* tetragonal H1 Na1 Rb2 Te1 (#123): DFT (r2SCAN) heat of formation -0.75 eV/atom
* stannite-type Cu2ZnSiTe4: PET-OMAD-S (machine-learned potential) heat of formation -0.13 eV/atom
* triclinic SnPb7Si4 (tin lead silicide) (#1): rev-vdW-DF2 (remark: doubtful: it includes the strain energy of another functional's geometry) heat of formation 0.28 eV/atom
* Ag2Cu3 (C2/m): hybrid DFT (HSE06) heat of formation 0.08 eV/atom
* Cs2RbIrH6 (Fm-3m): PET-OMAD-S+D3(BJ) (machine-learned potential) heat of formation -0.44 eV/atom
* rhombohedral CsMg2Cd2P3 (cesium magnesium cadmium phosphide) (#166): hybrid DFT (HSE06) heat of formation -0.52 eV/atom
* rhombohedral NaRhS2 (sodium rhodium sulfide) (#166): DFT-LDA (remark: doubtful: it includes the strain energy of another functional's geometry) heat of formation -0.67 eV/atom
* orthorhombic Ca-La-In compound CaLaIn4 (#44): rVV10 (remark: doubtful: it includes the strain energy of another functional's geometry) heat of formation -0.43 eV/atom
* orthorhombic Ni-Ag-In compound Ni2AgIn3 (#65): r2SCAN+rVV10 heat of formation -0.13 eV/atom
* rhombohedral ordered In0.8Al0.2P (#160): TM heat of formation -0.22 eV/atom
* trigonal ordered Mg0.25Cd0.75Te (#156): SCAN (remark: doubtful: it includes the strain energy of another functional's geometry) heat of formation -0.61 eV/atom
* monoclinic ordered Pb2SnSTe0.5Se1.5 (#5): DFT (r2SCAN) heat of formation -0.54 eV/atom